formula; space group; case; theory; remark; result
monoclinic Pt2S2SeTe; P2/m; neutral S on the Se site, 24 atoms/cell; r²SCAN+rVV10; -; density of states within about 0.4 eV of the Fermi level 0.186 states/eV per atom
cubic ordered NaBr0.75Cl0.25; Pm-3m; -; DFT-LDA; -; energy of mixing from NaCl and NaBr in the Fm-3m structure 10.41 meV/atom
hexagonal ScCu3Ga2; P63/mmc; -; HISS; -; density of states within about 0.4 eV of the Fermi level 0.263 states/eV per atom
Mg3AuAg2; -; slab model of the (101) surface, film thickness ~9 Å, {310}-oriented with respect to the parent cubic axes, Cd in place of the outermost Ag; HSE06 hybrid DFT; -; density of states within about 0.2 eV of the Fermi level 0.344 states/eV per atom
(100)-oriented tetragonal YSc2Sb3 surface; I4/mmm; t_film = 6.3 Å; r2SCAN meta-GGA; -; surface energy 1.17 J/m²
(110)-oriented tetragonal Y5Cu4Ga surface; P4/mmm; t_film = 7.3 Å; r2SCAN meta-GGA; -; work function 3.33 eV
orthorhombic NbPt2; Immm; Bi replacing Nb, 1/9 substitution; mBEEF; doubtful: it includes the strain energy of another functional's geometry; substitution energy 3.52 eV
Ga2SSe2; I41md; -; HSE06 hybrid DFT; -; "calculated widest gap near the Fermi level 2.872 eV; calculated gap between filled and empty levels 2.872 eV"
tetragonal ordered Ba0.75Sr0.25Mg; P4/mmm; neutral Ba vacancy defect (14-fold site), relative to the pure elements, supercell of 32 atoms; DFT (PBEsol); -; formation energy 1.49 eV
BaMnCO3F2; P63/m; K substituting for Ba, 1 in 6; r2SCAN meta-GGA; -; substitution energy 3.50 eV
tetragonal ZrVF6; I4/mmm; neutral Zr on the vanadium site, 32 atoms/cell; r2SCAN meta-GGA; -; "mean outward shift of the defect site's first shell of neighbours 0.020 Å; largest shift of a host atom 0.073 Å"
Mg7ZnO8; R-3m; In substituting for Mg (site 2 of 4), 14.3% In; MS1; -; calculated gap between filled and empty levels 0.000 eV
tetragonal La5Ag3; P4/mmm; -; HISS; -; density of states within about 0.4 eV of the Fermi level 1.000 states/eV per atom
(001)-oriented monoclinic V5Al2 surface; C2/m; t_film = 6.6 Å; HSE06 hybrid DFT; -; work function 3.42 eV
Ca2Mg3Y; P4/mmm; Cd substituting for Mg (14-fold site), 1 in 12; r2SCAN meta-GGA; -; density of states within about 0.4 eV of the Fermi level 0.837 states/eV per atom
tetragonal ScPd2In7; I4/mmm; -; r²SCAN+SOC; -; density of states within about 0.2 eV of the Fermi level 0.298 states/eV per atom
monoclinic Ti2Pt3Se10; C2/m; 2D sheet, 1 layer thick; HSE06+D3(BJ); -; calculated smallest direct gap 0.802 eV
(010)-oriented monoclinic KCl2 surface; C2/m; t_film = 8.7 Å; HSE06 hybrid DFT; -; surface energy 0.26 J/m²
monoclinic Zr4TaS10; C2/m; 2D sheet, 1 layer thick; r²SCAN+D3(BJ); -; formation energy -1.65 eV per atom
hexagonal Nb4NiInC2; P-6m2; Pt replacing Ni, 1/4 substitution; PET-OMat-S (machine-learned potential); -; substitution energy -1.01 eV
monoclinic Zr2Co3Si5; C2/c; -; HSE06 hybrid DFT; -; "density of states within about 0.4 eV of the Fermi level 0.210 states/eV per atom; spin polarisation near the Fermi level 2.36 %; largest spin moment on one atom 0.718 μB"
rhombohedral K3CuC4N4; R3c; neutral interstitial Li, 24 atoms/cell; DFT (PBEsol); -; "net spin moment of the cell 1 μB; largest spin moment on one atom 0.083 μB"
orthorhombic Pd2Pb; Pnma; -; r2SCAN meta-GGA; -; calculated band gap 0.00 eV
trigonal Cd2HgSe2Te; P3m1; -; HISS; -; "calculated widest gap near the Fermi level 0.700 eV; calculated gap between filled and empty levels 0.700 eV"